orthorhombic Ga$_{3}$Al$_{2}$Sb$_{2}$As$_{3}$ in Imm2
functional: HSE06@PBE
calculated VBM–CBM gap: 1.0 eV

trigonal Al$_{3}$B$_{3}$N$_{5}$P in P3m1
functional: r2SCAN+D3(BJ)
atomic volume: 12 Å³ per atom

trigonal Sc$_{3}$Ge$_{2}$Cl in P$\bar{3}$m1
functional: GGA-PBEsol
density: 4.320 g/cm3
average distance from each atom to its closest neighbor: 2.674 Å
a-axis length: 3.844 Å
lattice parameter c: 9.480 Å
average of the 6 shortest interatomic distances from the Ge site: 2.674 Å

rhombohedral ordered Ge$_{0.9}$Si$_{0.1}$ in R3m, -1% uniaxial strain along [11-20]
functional: MACE-MPA-0 (machine-learned potential)
atomic volume: 23 Å³ per atom

hexagonal K$_{3}$Au$_{3}$Bi$_{2}$ in P$\bar{6}$m2
functional: r²SCAN
atomic volume: 30 Å³ per atom

monoclinic MgSn$_{3}$O$_{4}$ in Cm
functional: SevenNet-l3i5+D3(BJ) (machine-learned potential)
remark: doubtful: it relaxed to a cell whose proportions differ from the given one's by over 8%; without LO-TO splitting
highest optical phonon frequency at Γ: 467 1/cm

HgBr in P63mc
functional: rev-vdW-DF2
E$_{form}$: -0.2 eV per atom
experimental value: Hg2Br2 (tetragonal, I4/mmm): formation enthalpy -206.9 kJ/mol

monoclinic Zr$_{2}$TiPdSi$_{4}$ in Pm, +2.4% biaxial strain in the (010) plane, other dimensions held
functional: r²SCAN
average distance from each atom to its closest neighbor: 2.534 Å
distance from zirconium to the closest atom in its first coordination shell: 2.713 Å
distance from Zr to its farthest first-shell neighbor: 3.054 Å

HfNbC2 in Imma
functional: GGA-PBE
density: 10.34 g/cm3
average distance from each atom to its closest neighbor: 2.268 Å
a-axis length: 6.444 Å
b-axis lattice constant: 9.131 Å
lattice parameter c: 6.451 Å

orthorhombic K$_{3}$TaNb$_{2}$O$_{9}$ in Cmmm, +1.6% biaxial strain in the (001) plane, other dimensions held
functional: GGA-PBEsol
average distance from each atom to its closest neighbor: 2.175 Å
distance from niobium to the closest atom in its first coordination shell: 1.994 Å
distance from Nb to its farthest first-shell neighbor: 2.027 Å

rhombohedral ScAlO$_{3}$ in R$\bar{3}$c, at 20 GPa
functional: PBEsol0
calculated VBM–CBM gap: 6.7 eV

cubic NaCsGeCl$_{6}$ in F$\bar{4}$3m, +1.6% biaxial strain in the (110) plane, other dimensions held
functional: GGA-PBEsol
average distance from each atom to its closest neighbor: 2.512 Å
distance from cesium to the closest atom in its first coordination shell: 3.610 Å
distance from Cs to its farthest first-shell neighbor: 3.666 Å

cubic CaVO$_{3}$ in Pm$\bar{3}$m
functional: revPBE
remark: doubtful
highest spin moment of any atom: 0.255 Bohr magnetons

orthorhombic Zn$_{3}$SSe$_{2}$ in Cmc2$_{1}$, -1.5% biaxial strain in the (100) plane
functional: GGA-PBE
conduction-band effective mass: 0.12 m_0

Pb2P2O7 in P21/c, +3% biaxial strain in the (001) plane
functional: HSE06@PBE
calculated VBM–CBM gap: 5.2 eV

trigonal Pd$_{3}$P$_{2}$S$_{8}$ in P$\bar{3}$m1, -1% biaxial strain in the (0001) plane
functional: r²SCAN
harmonic mean of the directional hole effective masses: 1.178 m_0

rhombohedral Cs$_{3}$LuCl$_{3}$Br$_{3}$ in R3m
functional: GGA-PBEsol
calculated minimum vertical band gap: 4.348 eV

rhombohedral ScInAl$_{2}$O$_{6}$ in R3, -2% biaxial strain in the (11-20) plane
functional: MACE-MPA-0 (machine-learned potential)
lowest optical phonon frequency at Γ (imaginary shown as negative): 164.1 1/cm

AgCuCl2 in P3m1
functional: GFN1-xTB (tight binding)
atomic volume: 24 Å³ per atom

tetragonal LaBiAl$_{2}$O$_{6}$ in P4$_{2}$/mcm
functional: GGA-PBEsol
a-axis length: 5.308 Å
lattice parameter c: 7.618 Å
density: 7.702 g/cm3
average distance from each atom to its closest neighbor: 2.016 Å
distance from aluminum to the closest atom in its first coordination shell: 1.900 Å
distance from Al to its farthest first-shell neighbor: 1.904 Å

tetragonal CdSn$_{2}$ZnO$_{4}$ in I4mm
functional: PBE+D3(BJ)
calculated VBM–CBM gap: 0.8 eV

rhombohedral ordered Hg$_{0.5}$Zn$_{0.5}$Te in R3m, +1.2% biaxial strain in the (0001) plane
functional: PET-MAD-S 1.6 (machine-learned potential)
strain energy per atom: 2.113 meV per atom
mean in-plane stress σ$_{∥}$ (positive = tensile): 0.886 GPa

trigonal ordered Cd$_{0.5}$Zn$_{0.5}$Te in P3m1
functional: PET-OMat-S+D3(BJ) (machine-learned potential)
bulk modulus K: 43 GPa

Ge4SSe3 in Pm, -1% biaxial strain in the (001) plane
functional: rev-vdW-DF2
strain energy per atom: 1.570 meV per atom
mean in-plane stress σ$_{∥}$ (positive = tensile): -1.039 GPa